Simulation summary

1. amorphous In-Ga-Zn-O (In:Ga:Zn = 3:1:2), O atom (neighbours Ga at 1.86 Å (which has 5 O), Zn at 1.96 Å (4 O), In at 2.08 Å (6 O); 2.16 Å from the defect) at an O vacancy (charge +2; the missing O was bonded to 2 In and 1 Ga; nearest metals In at 2.2 Å, In at 2.5 Å, Ga at 3.0 Å, Ga at 3.1 Å and In at 3.3 Å): LAK on r2SCAN geometries (remark: such values missed their lab check; a learned potential made the glass; includes a lasting rearrangement of the glass) ¹⁷O quadrupole coupling constant (C_Q) 3.31 MHz, quadrupolar asymmetry 0.55